Re substituting for Sn in Ca2SnO4 (Pbam) (1 in 4) was studied in r2SCAN+D3(BJ), where its total spin moment per cell equals 3 Bohr magnetons and its maximum local spin moment equals 1.735 Bohr magnetons.
Within WC, Nb substituting for Sn in chalcopyrite ZnSnAs2 (I-42d) (1 in 8) is found to have a total spin moment per cell of 0.926 Bohr magnetons and a maximum local spin moment of 0.711 Bohr magnetons.
A neutral O vacancy in Ba2LaFeO6 (Fm-3m) (30-atom cell) was studied in r2SCAN+rVV10 (remark: not the ground state), where its total spin moment per cell equals 9 Bohr magnetons and its maximum local spin moment equals 3.112 Bohr magnetons.
Within DFT (PBEsol), a neutral bromine vacancy in Fr2LaAgBr6 (No. 225) (40-atom host supercell) is found to have a total spin moment per cell of 1 Bohr magnetons and a maximum local spin moment of 0.276 Bohr magnetons.
Within r2SCAN meta-GGA, manganese replacing iron in H2FePO5 (No. 15) (1 out of 4) (remark: not the ground state; doubtful: the cell isn't fully relaxed) is found to have a total spin moment per cell of 19 Bohr magnetons and a maximum local spin moment of 4.073 Bohr magnetons.
Tantalum replacing cerium in a sheet of CeH2P2O6 (1 out of 4) was studied in r2SCAN meta-GGA, where its total spin moment per cell equals 1 Bohr magnetons and its maximum local spin moment equals 0.332 Bohr magnetons.
Within BLYP, neutral interstitial lithium in RuGaF6 (No. 148) (32-atom host supercell) is found to have a total spin moment per cell of 3 Bohr magnetons and a maximum local spin moment of 0.641 Bohr magnetons.
Within DFT (PBEsol), a neutral aluminum vacancy in Cs2NaAlF6 (No. 225) (40-atom host supercell) is found to have a total spin moment per cell of 3 Bohr magnetons and a maximum local spin moment of 0.363 Bohr magnetons.
Tin replacing bismuth in Cs4Au2AsBi (No. 38) (1 out of 4) was studied in DFT (PBEsol), where its total spin moment per cell equals 1 Bohr magnetons and its maximum local spin moment equals 0.168 Bohr magnetons.
Within DFT (PBEsol), Sn substituting for Cr in KCrO2 (C2/m) (1 in 8) (remark: doubtful: the run may have ended in a false, metastable or unconverged electronic or spin state) is found to have a total spin moment per cell of 2 Bohr magnetons.
Within WC, a neutral indium vacancy in Y2ScInN4 (No. 65) (32-atom host supercell) (remark: doubtful: the moment doesn't fit the electron count, so bands are partly filled on this k-mesh) is found to have a total spin moment per cell of 1.742 Bohr magnetons and a maximum local spin moment of 0.249 Bohr magnetons.
Within r2SCAN+rVV10, cadmium replacing silver in AgCo2GaF8 (No. 65) (1 out of 4) (remark: not the ground state) is found to have a total spin moment per cell of 23 Bohr magnetons and a maximum local spin moment of 2.593 Bohr magnetons.